Calculations on CaLaCrVO6 [Pc] with r2SCAN+U yield an E_form of -3.1 eV/atom. Calculations on gadolinium boride (GdB) [R-3m] with DFT-r2SCAN yield an E_form of -0.4 eV/atom.